Calculations on neutral V_O in magnesite (magnesium carbonate) (30-site supercell) with GGA-PBEsol yield an average nearest-neighbor outward relaxation at the defect site of -0.179 angstrom and a largest displacement of a host atom of 0.180 angstrom.

With rVV10, we obtain for the (100) surface of HfO2 [Pca21] (5.2 Å film) an electron affinity of 3.58 eV. Experiment gives HfO2 (phase not stated) an electron affinity of 2.5 eV.

With r²SCAN, we obtain for O_N in willemite-II trisilicon tetranitride (substituted fraction x = 1/16) a theoretical maximum gap around the Fermi energy of 4.406 eV and a theoretical E_gap (HOMO-LUMO) of 0.000 eV. When undoped Si3N4 (c (cubic), Fd-3m) is measured, the band gap is 4.8 eV.

With PET-OMat-S (machine-learned potential), we obtain for orthorhombic Al2Ga2PN3 [Fmm2, No. 42] a G_Hill of 84.29 GPa, a Hill-averaged Young's modulus of 210.3 GPa, a maximum zone-centre vibrational frequency of the computational cell of 620.7 cm-1 and a formation energy referenced to the P-4m2 phases of GaAlP2 and GaAlN2 of 179.4 meV atom⁻¹.

Calculations on Ga_Si (site 2 of 4) in monoclinic PdTiZr2Si4 [Pm, No. 6] (12.5% Ga doping) with GGA-PBE yield a density of states within about 0.4 eV of the Fermi energy of 0.548 states/eV per atom.

Calculations on the (001) surface of monoclinic Al4Ni3 [C2/m, No. 12] (9.1-Å-thick slab) with GGA-PBE yield a surface formation energy of 1.40 J/m^2.

Calculations on the (010) surface of monoclinic BiScLi2S4 [C2/m, No. 12] (3.8-Å-thick slab) with DFT-LDA (remark: doubtful: it includes the strain energy of another functional's geometry) yield a surface formation energy of 0.65 J/m^2.

With GGA-PBE, we obtain for monoclinic Sn3Ge6Se2S4Te3 [Cm, No. 8] a density of 5.226 g/cc, an avg. NN distance rNN of 2.701 angstrom, a lattice parameter a of 7.092 angstrom, a cell parameter along the b axis of 12.28 angstrom, a unit-cell edge length c of 10.66 angstrom and an interaxial angle β in the conventional cell of 90.24 °.

With GGA-PBEsol, we obtain for the (11-20) surface of rhombohedral Zn3Cd2S4Se [R3m, No. 160] (4.0-Å-thick slab) an avg. NN distance rNN of 2.319 angstrom, a distance between the top and bottom atomic planes of the slab of 2.583 angstrom and a minimum nearest-neighbour distance of 2.238 angstrom.

With GGA-PBE, we obtain for monoclinic Zn6CdO7 [C2/m, No. 12] an enthalpy of formation of -1.21 eV per atom.

With PBE+D3(BJ), we obtain for a free-standing 2D crystal of monoclinic WTaSe4 [C2/m, No. 12] (2L) a theoretical VBM–CBM gap of 0.00 eV.

Calculations on a free-standing 2D crystal of tetragonal GeS2 (germanium disulphide) [P4_2/nmc, No. 137] (2L) with PBE+D3(BJ) yield a cleavage energy Ecl of 0.32 J/m^2.